{"compound": "AgZr2S3Cl3", "space_group": "P31m", "method": "r2SCAN+rVV10", "net moment [μB/atom]": 0.00}
{"compound": "Sr3Cu2O6", "space_group": "I4/mmm", "method": "r²SCAN", "net moment [μB/atom]": 0.00}
{"compound": "K2PdP2", "space_group": "Cmcm", "method": "r²SCAN", "net moment [μB/atom]": 0.00}
{"compound": "lithium hafnium molybdenum nitride Li10Hf2MoN8", "space_group": "C2/m, No. 12", "method": "r²SCAN", "net moment [μB/atom]": 0.00}
{"compound": "HgGa4As4Se", "space_group": "R3m", "method": "r2SCAN+rVV10", "net moment [μB/atom]": 0.00}
{"compound": "Na6O2(O2)", "space_group": "C2/m, No. 12", "method": "r2SCAN+rVV10", "net moment [μB/atom]": 0.00}
{"compound": "MgFeO3", "space_group": "R3", "method": "r2SCAN+U", "net moment [μB/atom]": 0.80}
{"compound": "intermetallic SmCo2Be2", "space_group": "I4/mmm, No. 139", "method": "r²SCAN", "remark": "4f moments left out", "net moment [μB/atom]": 0.00}
{"compound": "InGeSe", "space_group": "R-3m", "method": "r2SCAN+rVV10", "net moment [μB/atom]": 0.00}
{"compound": "K3SbSeS3", "space_group": "R3c", "method": "r2SCAN+rVV10", "net moment [μB/atom]": 0.00}
{"compound": "Cs2ReI6", "space_group": "Fm-3m", "method": "r2SCAN+rVV10", "net moment [μB/atom]": 0.00}
{"compound": "Si2O(PO4)2", "space_group": "C2/m, No. 12", "method": "r²SCAN", "net moment [μB/atom]": 0.00}
{"compound": "sodium aluminium diphosphate", "space_group": "P2_1/c, No. 14", "method": "r2SCAN+rVV10", "net moment [μB/atom]": 0.00}
{"compound": "thallium tungstate", "space_group": "P-3m1, No. 164", "method": "r²SCAN", "net moment [μB/atom]": 0.00}
{"compound": "BaMgGeBi", "space_group": "I4/mmm, No. 139", "method": "r2SCAN+rVV10", "net moment [μB/atom]": 0.00}
{"compound": "cesium tantalum nitride CsTaN2", "space_group": "I-42d, No. 122", "method": "r2SCAN+rVV10", "net moment [μB/atom]": 0.00}
{"compound": "CaYbZnBiAs", "space_group": "Cmc2_1, No. 36", "method": "HSE", "net moment [μB/atom]": 0.00}
{"compound": "titanium niobium antimonide Ti2NbSb", "space_group": "P4_2/mmc, No. 131", "method": "r²SCAN", "net moment [μB/atom]": 0.44}
{"compound": "CaI2·H2O", "space_group": "Imm2, No. 44", "method": "r2SCAN+rVV10", "net moment [μB/atom]": 0.00}
{"compound": "potassium borohydride", "space_group": "P3m1, No. 156", "method": "r2SCAN+rVV10", "net moment [μB/atom]": 0.00}
{"compound": "strontium zirconium phosphide SrZrP2", "space_group": "R-3m, No. 166", "method": "r2SCAN+rVV10", "net moment [μB/atom]": 0.00}
{"compound": "intermetallic HgCd", "space_group": "P4/mmm, No. 123", "method": "r2SCAN+rVV10", "net moment [μB/atom]": 0.00}
{"compound": "indium(III) sulfide", "space_group": "R3m, No. 160", "method": "rev-vdW-DF2", "net moment [μB/atom]": 0.00}
{"compound": "RhPS", "space_group": "R3", "method": "r²SCAN", "net moment [μB/atom]": 0.00}
{"compound": "SrAuGeH", "space_group": "P3m1, No. 156", "method": "r²SCAN", "net moment [μB/atom]": 0.00}
{"compound": "potassium lithium scandium hydride K2LiScH6", "space_group": "Fm-3m, No. 225", "method": "r2SCAN+rVV10", "net moment [μB/atom]": 0.00}
{"compound": "potassium antimonide K5Sb3", "space_group": "Cmcm, No. 63", "method": "r2SCAN+rVV10", "net moment [μB/atom]": 0.00}
{"compound": "strontium silver tin telluride SrAg2Sn2Te4", "space_group": "R-3m, No. 166", "method": "r2SCAN+rVV10", "net moment [μB/atom]": 0.00}
{"compound": "NaLi(NO3)2", "space_group": "R-3, No. 148", "method": "r²SCAN", "net moment [μB/atom]": 0.00}
{"compound": "intermetallic KNiGa8", "space_group": "Fm-3m, No. 225", "method": "r²SCAN", "net moment [μB/atom]": 0.00}
{"compound": "lithium thallium calcium oxide LiTlCaO3", "space_group": "C2/m, No. 12", "method": "r²SCAN", "net moment [μB/atom]": 0.00}
{"compound": "bismuth triborate", "space_group": "P2/c, No. 13", "method": "r²SCAN", "net moment [μB/atom]": 0.00}